Calculated properties

[r2SCAN] MgCdTaPd9 (I4/mmm): mass density = 11.41 g/cm3, average nearest-neighbour interatomic distance = 2.758 Å, length of lattice vector a = 5.571 Å, lattice parameter c = 23.92 Å, average distance d_avg from Mg to the 12 nearest atoms = 2.820 Å, average distance d_avg from Cd to the 12 nearest atoms = 2.822 Å
[HSE06] Ca4Al6O13 (I-43m, #217), point defect Y_{Ca}, 1 in every 8 substituted (remark: doubtful): net μ_spin per cell = 0.000 Bohr magnetons, largest single-site spin moment (m_max) = 0.000 Bohr magnetons
[r2SCAN+SOC] SrMg6Zn4 (P-6m2), Ca substituting for Mg (12-fold site), 1 in 18 (remark: doubtful: it includes the strain energy of another functional's geometry): ΔE_sub = 0.12 eV
[r2SCAN] (10-10) Sr2LaAg6 surface (P6/mmm, #191), film thickness 14.2 Å: average nearest-neighbour interatomic distance = 2.928 Å, extent of the slab's atomic coordinates along the surface normal = 11.88 Å, shortest nearest-neighbor distance = 2.717 Å
[r2SCAN] Hf2InTe4 (P2/m), Ti substituting for Hf (site 1 of 2), 1 in 8: density of electronic states g(E) within roughly 0.4 eV on either side of the Fermi level = 0.449 states/eV per atom
[r2SCAN] Y6Rh5Pd (Cmmm, #65), point defect Pd_{Rh} (q = 0) (site 2 of 3), 36-site supercell, all Δμ = 0 relative to the elemental phases: defect formation energy = -0.05 eV
[PET-MAD-S 1.6 (machine-learned potential)] marrite (AgPbAsS3), (001) surface, film thickness 3.6 Å: E_surf = 0.20 J m-2
[r2SCAN] Mg3Y3PdCuAl (P3, #143), point defect O_{i} (q = 0), 27-site supercell, all Δμ = 0 relative to the elemental phases: defect formation energy = -4.79 eV
[HSE06] (100) Ni3Sn surface (I4/mmm, #139), film thickness 7.5 Å: density of electronic states g(E) within roughly 0.2 eV on either side of the Fermi level = 0.528 states/eV per atom
[PBEsol] Ag2TeI4 (I4/m): average volume per atom = 34.6 Å^3/atom
[r2SCAN] TaOsSb, (110) slab, thickness ≈ 13 Å, indices referred to the ordered cell: work function = 4.28 eV
[SG4] VW2B2 (P4/mbm, #127), point defect H_{i} (q = 0), 30-atom host supercell: density of electronic states g(E) within roughly 0.4 eV on either side of the Fermi level = 0.464 states/eV per atom